{"compound": "GaAl3N2As2", "space_group": "Pm, no. 6", "system": "neutral vacancy on the N sublattice (V_N) (next to 4 Al), supercell of 32 atoms", "method": "r²SCAN+SOC", "electronic density of states near the Fermi level (within about 0.4 eV) [states/eV per atom]": 0.102}
{"compound": "Co2PtNi8", "space_group": "C2/m", "system": "(100) surface, 12.3 Å film", "method": "r²SCAN", "E_surf [J/m2]": 2.75}
{"compound": "ZrTa4Nb3N8", "space_group": "P3m1, no. 156", "system": "S on the N site (S_N) (site 6 of 8), doped with 3.12% sulfur", "method": "PBEsol", "electronic density of states near the Fermi level (within about 0.4 eV) [states/eV per atom]": 0.239}
{"compound": "ZrPd6Au2", "space_group": "C2/m", "system": "(100) surface, 12.6 Å film", "method": "BLYP", "calculated bandgap [eV]": 0.00}